First-principles data

r2SCAN+SOC predicts that the point defect Pb_Bi in Sc2Zr2BiAs (scandium zirconium bismuth arsenide) [I4mm] (1 out of 5) (remark: doubtful: it includes the strain energy of another functional's geometry) has a substitution energy E_sub of 0.24 eV.
r2SCAN+SOC predicts that the point defect Pb_In (site 3 of 3) in intermetallic NiIn6 [P4/mmm] (1 out of 24) (remark: doubtful: it includes the strain energy of another functional's geometry) has a substitution energy E_sub of 0.23 eV.
DFT (PBEsol) gives the point defect Te_B in V3B2 (vanadium boride) [P4/mbm] (1 out of 12) a substitution energy E_sub of 5.50 eV.
DFT (PBEsol) gives the point defect Cd_Ga (site 3 of 6) in ordered In0.25Ga0.75N [P3m1] (1 out of 18) a substitution energy E_sub of 3.36 eV.
vdW-DF3-opt1 predicts that the point defect Te_Sb in ordered In0.5Ga0.5P0.5Sb0.5 [P3m1] (1 out of 9) (remark: doubtful: it includes the strain energy of another functional's geometry) has a substitution energy E_sub of 0.04 eV.
MACE-MPA-0 (machine-learned potential) predicts that Sb substituting for Bi in RbInBiH [R3m] (1 in 8) has a substitution energy E_sub of -0.23 eV.
DFT (PBEsol) gives the point defect Nb_Ta in intermetallic TaW [P4/nmm] (1 out of 16) a substitution energy E_sub of 0.06 eV.
PET-OMat-S (machine-learned potential) gives the point defect Nb_Ti in TiFe3C (titanium iron carbide) [Pm-3m] (1 out of 8) a substitution energy E_sub of 0.64 eV.
optPBE-vdW predicts that the point defect Ga_Zn in ordered CaMg0.5Zn0.5Bi2 [C2] (1 out of 4) (remark: doubtful: it includes the strain energy of another functional's geometry) has a substitution energy E_sub of 0.44 eV.
DFT (r2SCAN) gives Si substituting for As (site 2 of 3) in In5PAs3Sb [C2] (1 in 9) a substitution energy E_sub of 1.76 eV.
DFT (r2SCAN) gives the point defect Cd_Zn in intermetallic BaSr2Zn [C2/m] (1 out of 8) a substitution energy E_sub of -0.33 eV.
MACE-MPA-0+D3(BJ) (machine-learned potential) gives the point defect S_P in In3NP2 [Imm2] (1 out of 10) a substitution energy E_sub of -0.73 eV.
SG4 predicts that Cd substituting for Zn in La13Zn2 [P-1] (1 in 4) (remark: doubtful: it includes the strain energy of another functional's geometry) has a substitution energy E_sub of 0.03 eV.
DFT (PBEsol) predicts that the point defect As_Ge (site 4 of 8) in Sn3Ge8Si [P3m1] (1 out of 24) (remark: doubtful) has a substitution energy E_sub of 0.04 eV.
MS-B86bl predicts that the point defect Cd_Bi in intermetallic Pt5InBi [P4/mmm] (1 out of 4) (remark: doubtful: it includes the strain energy of another functional's geometry) has a substitution energy E_sub of 0.35 eV.
hybrid DFT (HSE06) predicts that the point defect Sr_Sc in ScCuZrSe4 (scandium copper zirconium selenide) [Imma] (1 out of 4) has a substitution energy E_sub of 1.88 eV.
optB88-vdW gives Sn substituting for In in La3In4Ge [I4/mcm] (1 in 16) (remark: doubtful: it includes the strain energy of another functional's geometry) a substitution energy E_sub of -0.47 eV.
WC predicts that the point defect Sr_Ca in intermetallic CaPdCuZn [R3m] (1 out of 8) (remark: doubtful: it includes the strain energy of another functional's geometry) has a substitution energy E_sub of 0.07 eV.
hybrid DFT (HSE06) gives the point defect Ga_Sn in intermetallic Pd6SnBi2 [Cm] (1 out of 4) a substitution energy E_sub of 0.21 eV.
r2SCAN+SOC gives the point defect W_Nb (site 1 of 4) in Ta2Nb4As3P3 [Cm] (1 out of 12) (remark: doubtful: it includes the strain energy of another functional's geometry) a substitution energy E_sub of 1.50 eV.
r2SCAN+SOC predicts that the point defect Sn_Zr (8-fold site) in Zr3GeO8 [I-42m] (1 out of 12) has a substitution energy E_sub of 6.58 eV.
MS1 predicts that the point defect Sn_Sb (site 5 of 5) in Ga5AlPSb5 [P1] (1 out of 10) (remark: doubtful: it includes the strain energy of another functional's geometry) has a substitution energy E_sub of 0.96 eV.
DFT (PBEsol) gives the point defect Se_O (5-fold site) in Sr2NiPoO6 [C2/m] (1 out of 18) (remark: doubtful: it includes the strain energy of another functional's geometry) a substitution energy E_sub of 2.99 eV.
rVV10 predicts that the point defect Sr_Ta in 2H-TaSe2 (1 out of 8) has a substitution energy E_sub of 1.18 eV.
hybrid DFT (HSE06) predicts that Bi substituting for Y in YB4 [P4/mbm] (1 in 8) has a substitution energy E_sub of 5.78 eV.
DFT (r2SCAN) gives Zr substituting for Rh in Rh [Fm-3m] (1 in 27) a substitution energy E_sub of -2.43 eV.
DFT (LDA) predicts that the point defect Se_S (site 1 of 6) in Na2In2SiS6 [Cc] (1 out of 24) (remark: doubtful: it includes the strain energy of another functional's geometry) has a substitution energy E_sub of 0.42 eV.
r2SCAN+rVV10 gives the point defect Ni_Ge (site 1 of 3) in La2Zn3AlGe4 (lanthanum zinc aluminum germanide) [C222] (1 out of 12) a substitution energy E_sub of -0.67 eV.
DFT (PBEsol) gives the point defect O_N (site 3 of 6) in In2Al2N3Sb [Pm] (1 out of 12) a substitution energy E_sub of -2.45 eV.
hybrid DFT (HSE06) predicts that the point defect B_C in TiTaAlC (titanium tantalum aluminum carbide) [P-6m2] (1 out of 8) has a substitution energy E_sub of 0.86 eV.
DFT (PBEsol) gives the point defect La_Ce in intermetallic CeMnNi4 [F-43m] (1 out of 4) a substitution energy E_sub of 0.63 eV.
AM05 predicts that the point defect Br_O (next to 1 Fe) in K2NaFeO3 (potassium sodium iron oxide) [Cmme] (1 out of 12) (remark: doubtful: it includes the strain energy of another functional's geometry) has a substitution energy E_sub of 1.58 eV.